First-principles data

An In atom (bonded to 5 O at 2.07 to 2.18 Å) in InGaZnO4 (amorphous, low density, 5.24 g/cm³) (defect-free, quenched sample 6) was studied in LAK on r2SCAN geometries (remark: such values missed their lab check, which had only other elements; a learned potential made the glass), where its quadrupole coupling C_Q of ¹¹⁵In equals 264 MHz.